With PBEsol, we obtain for Sc incorporated on the C sublattice in 3C-SiC (F4̄3m, No. 216) (q = +1, off-site relaxation to a geometry resembling Sc_i + neighboring vacancy) (remark: from a small supercell, whose images affect the defect strongly) a d(Sc–C) for the 3 closest C neighboring Sc or its starting site of 2.13 Å, a spring constant for stretching between scandium and each of the 3 closest carbon atoms adjacent to it or to its initial position of 8.8 eV/Å², a d(Sc–Si) for the 3 closest Si neighboring Sc or its starting site of 2.31 Å, a spring constant for stretching between scandium and each of the 3 closest silicon atoms adjacent to it or to its initial position of 14.6 eV/Å², a distance r(Sc–Si) to the 4th nearest Si (counting atoms neighbouring Sc or its site before relaxation) of 2.95 Å and a stretching constant k(Sc–Si) for the 4th nearest Si among atoms neighboring Sc or its starting site of 1.2 eV/Å².